Task: estimate the PET-MAD-S 1.6 (machine-learned potential) result for GaSb (on the lattice of InSb).
Answer: longitudinal speed of sound in a polycrystal 3.567 km/s, transverse speed of sound in a polycrystal 2.359 km/s and elastic Debye temperature 235.0 K
Experimentally, unstrained GaSb (zincblende, F-43m) has a Debye temperature of 269 K (calorimetric, low-temperature limit).

Q: What does PET-OMat-S (machine-learned potential) give for AuIn₂ (space group #225)?
A: The longitudinal speed of sound in a polycrystal is 2.875 km/s, the transverse speed of sound in a polycrystal is 1.545 km/s and the elastic Debye temperature is 176.9 K.
In experiments on it, the Debye temperature is 187 K (CaF2 type, calorimetric, extrapolated to 0 K).